Computed values

HSE06 run on PbN₂S₂ (space group P2₁2₁2₁), neutral vacant nitrogen site (1-fold site), 40-atom cell finished: calculated energy gap between occupied and unoccupied states = 1.118 eV, net spin magnetization integrated over the cell = 1 μ_B, highest spin moment of any atom = 0.406 μ_B
r²SCAN run on InSc₂Y₃N₆ (space group P2/m), substitutional carbon impurity at the nitrogen site (next to 2 Sc and 4 Y), 1 in 12 finished: a-axis lattice constant = 4.769 angstrom, unit-cell parameter b = 4.736 angstrom, c = 7.552 angstrom, ΔV_atom/V_atom = 0.995 %
BEEF-vdW run on HgCdSSe (space group Pmn2₁) (remark: doubtful: it includes the strain energy of another functional's geometry) finished: formation energy per atom = -0.32 eV/atom
HSE06 run on Sn₃O₄ (space group P2₁/c), substitutional iron impurity at the tin site (3-fold site), 1 in 12 (remark: doubtful: it includes the strain energy of another functional's geometry) finished: ΔE_sub = 0.48 eV
PET-OMat-S (machine-learned potential) run on La6RhCo2 (space group P-31m) (remark: without LO-TO splitting) finished: highest optical phonon frequency at Γ = 146 1/cm
r²SCAN run on MnFe2Ga (space group Fm-3m), (110) surface, 4.0 Å film (remark: not the ground state; doubtful: it includes the strain energy of another functional's geometry) finished: surface energy γ = 2.05 J m-2
LDA run on PdV2Te6 (space group C2/m), sheet, 2 layers finished: net magnetic moment μ = 0.24 Bohr magnetons per atom
SevenNet-0 (machine-learned potential) run on Cu₆Ni₂Ru₃Co₃ (space group Amm2) (remark: doubtful: it relaxed to a cell whose proportions differ from the given one's by over 8%) finished: modulus of rigidity (Hill average) = 29.80 GPa, polycrystalline Young's modulus (Hill) = 84.19 GPa, maximum zone-centre phonon frequency ω_max of the modelled cell = 235.3 1/cm, enthalpy of mixing ΔH_mix from the I4mm end members Co₃NiCu₃ and Ru₃NiCu₃ = 23.86 meV per atom, Poisson's ratio ν_H in the Hill approximation = 0.412, polycrystalline longitudinal elastic wave velocity v_l = 4.572 km/s
HSE06 run on IrB (space group P-6m2) finished: near-Fermi-level density of states (DOS, window half-width ≈ 0.4 eV) = 0.254 states/eV per atom
HSE06 run on IrBaAs₂, film with its surfaces parallel to the (001) planes, about 11 Å thick (on the ordered crystal's own axes), with Ni for the outermost Ir finished: work function = 3.41 eV
vdW-DF-C09 run on Rb₄CsBr₅(110) surface (space group I4/mmm), 3.5 Å film finished: IP = 5.32 eV
optB88-vdW run on Ga₂Au₄Mg₂Sr₃ (space group P3̄m1), neutral vacant strontium site (next to 6 Au, 3 Ga and 3 Mg), 44-atom cell, from the pure elements (remark: doubtful: it includes the strain energy of another functional's geometry) finished: formation energy E_f = 2.56 eV
TASK run on AlZn₂Sr₄Si₅ (space group P6̄m2) finished: near-Fermi-level density of states (DOS, window half-width ≈ 0.4 eV) = 0.290 states/eV per atom
vdW-DF3-opt1 run on TaNi5 (space group Cmmm), (100) surface, 7.2 Å film finished: work function = 4.87 eV
PBEsol run on InAl5 (space group P4/mmm), Zn substituting for Al (site 1 of 3), 1 in 20 (remark: doubtful: the k-mesh, or the interpolation on it, may be too coarse) finished: near-Fermi-level density of states (DOS, window half-width ≈ 0.4 eV) = 0.385 states/eV per atom
SCAN run on In₅BN₃P₃ (space group P3m1), substitutional magnesium impurity at the indium site (site 4 of 5), 20% Mg finished: near-Fermi-level density of states (DOS, window half-width ≈ 0.4 eV) = 0.276 states/eV per atom
HSE06 run on TaMnPt2 (space group I4/mmm), (100) surface, 5.8 Å film finished: net magnetic moment μ = 0.82 Bohr magnetons per atom
rVV10 run on NbSiSe (space group P4/nmm) (remark: without LO-TO splitting) finished: highest optical phonon frequency at Γ = 433 1/cm
r²SCAN run on Ni₃CaSb₂(100) surface (space group C2/m), 21.3 Å film finished: average distance from each atom to its closest neighbor = 2.534 angstrom, slab thickness d between the centres of the outermost atoms = 20.37 angstrom, shortest interatomic distance d_min = 2.310 angstrom
PBEsol run on PtHfGe (space group P6̄2m) finished: calculated band gap = 0.00 eV
PBEsol run on Si₅CGe₄ (space group Cm) finished: shear sound speed (polycrystalline) = 3.994 km/s, Debye temperature Θ_D from the average sound velocity = 495.7 K
PBEsol run on Hf₂Te₃ (space group R3̄), substitutional selenium impurity at the tellurium site, 1 in 18 finished: near-Fermi-level density of states (DOS, window half-width ≈ 0.4 eV) = 0.462 states/eV per atom
PBEsol run on Cu₂Ni₃Ca (space group Cmmm) finished: near-Fermi-level density of states (DOS, window half-width ≈ 0.4 eV) = 0.968 states/eV per atom
PBEsol run on SnIn₂CdP₄ (space group I4̄2m) finished: directional harmonic mean hole mass ⟨1/m_h*⟩⁻¹ = 0.112 m₀, modulus of rigidity (Hill average) = 31.24 GPa, polycrystalline Young's modulus (Hill) = 80.90 GPa, C11 = 92.92 GPa, C12 = 52.18 GPa, C13 = 52.48 GPa
HSE06 run on layered perovskite ZnK₂F₄ finished: calculated largest energy gap near the Fermi level = 6.733 eV, calculated energy gap between occupied and unoccupied states = 6.733 eV
HSE06 run on TlAl₁₁Mn₆ (space group Amm2), middle pair (remark: not the ground state) finished: near-Fermi-level density of states (DOS, window half-width ≈ 0.4 eV) = 0.401 states/eV per atom, electron spin polarization in an energy window around E_F = -24.10 %, net spin magnetization integrated over the cell = 38.06 μ_B, highest spin moment of any atom = 3.728 μ_B
HSE12s run on NiZrSi(112̄0) surface (space group P6₃mc), 6.0 Å film (remark: doubtful: it includes the strain energy of another functional's geometry) finished: surface energy γ = 2.34 J m-2
r²SCAN run on MgHfCuZn (space group F-43m), (110) surface, 6.7 Å film finished: near-Fermi-level density of states (DOS, window half-width ≈ 0.2 eV) = 0.708 states/eV per atom
r²SCAN run on Al₄Cu₅Co (space group C2/m), neutral cobalt on the copper site (next to 5 Al, 2 Co and 4 Cu), 30-atom cell finished: average nearest-neighbor outward relaxation at the defect site = -0.024 angstrom, maximum host-atom displacement Δr_max = 0.125 angstrom
PET-OMat-S (machine-learned potential) run on InAlAsSb (space group P3m1), Mg substituting for In (next to 1 As and 3 Sb), 1 in 8 finished: ΔE_sub = -0.18 eV
r2SCAN+D3(BJ) run on AsP₃ (space group Pm), freestanding sheet, 2 layers (remark: doubtful) finished: electron affinity χ = 4.11 eV
DD-RSH-CAM run on Al₃Ga₂N₅ (space group R3m), neutral vacant nitrogen site (site 3 of 5), 40-atom cell finished: calculated energy gap between occupied and unoccupied states = 0.000 eV